DFT results

* CuCdZnAlTe$_4$ (I$\bar{4}$): an optimally tuned hybrid (PBE-based) tuned SR EXX fraction 34.6 %, spread of the Wannier function used for tuning 3.56 Å²
* cadmium tin phosphide chalcopyrite: an optimally tuned hybrid (PBE-based) tuned SR EXX fraction 20.1 %, spread of the Wannier function used for tuning 3.82 Å²
* Pd$_2$I$_3$Br (P$\bar{4}$): an optimally tuned hybrid (PBE-based) tuned SR EXX fraction 35.8 %, spread of the Wannier function used for tuning 2.36 Å²
* GaTaO$_4$ (gallium tantalate) (Pnc2): an optimally tuned hybrid (PBE-based) tuned SR EXX fraction 24.1 %, spread of the Wannier function used for tuning 1.08 Å²
* SrCa$_2$O$_3$ (P$\bar{3}$m1): an optimally tuned hybrid (PBE-based) tuned SR EXX fraction 27.3 %, spread of the Wannier function used for tuning 1.27 Å²
* Cd3Zn2TeSe4 (Imm2): an optimally tuned hybrid (PBE-based) tuned SR EXX fraction 34.0 %, spread of the Wannier function used for tuning 3.50 Å²
* Li$_2$Cd$_3$Cl$_8$ (C2/m): an optimally tuned hybrid (PBE-based) tuned SR EXX fraction 45.1 %, spread of the Wannier function used for tuning 1.39 Å²
* TlCu$_3$In$_6$GeTe$_{13}$ (R3): an optimally tuned hybrid (PBE-based) tuned SR EXX fraction 26.0 %, spread of the Wannier function used for tuning 3.60 Å²
* Rb3As9P2 (Pbcn): an optimally tuned hybrid (PBE-based) tuned SR EXX fraction 26.0 %, spread of the Wannier function used for tuning 3.55 Å²
* Rb3Ca2VMo2O12 (C2/c): an optimally tuned hybrid (PBE-based) tuned SR EXX fraction 28.6 %, spread of the Wannier function used for tuning 4.45 Å²
* delafossite AgScO$_2$: an optimally tuned hybrid (PBE-based) tuned SR EXX fraction 34.3 %, spread of the Wannier function used for tuning 1.02 Å²
* LiIn$_2$GaAs$_2$Se$_2$ (P$\bar{4}$m2): an optimally tuned hybrid (PBE-based) tuned SR EXX fraction 25.7 %, spread of the Wannier function used for tuning 3.70 Å²
* Ba$_2$AgScO$_4$ (P4/mmm): an optimally tuned hybrid (PBE-based) tuned SR EXX fraction 24.1 %, spread of the Wannier function used for tuning 2.16 Å²
* ZnO (zinc oxide): an optimally tuned hybrid (PBE-based) tuned SR EXX fraction 26.9 %, spread of the Wannier function used for tuning 0.98 Å²
* Zn$_2$BeTe$_3$ (Cmc2$_1$): an optimally tuned hybrid (PBE-based) tuned SR EXX fraction 35.0 %, spread of the Wannier function used for tuning 3.22 Å²
* CdSiP2 (I-42d): an optimally tuned hybrid (PBE-based) tuned SR EXX fraction 22.6 %, spread of the Wannier function used for tuning 3.12 Å²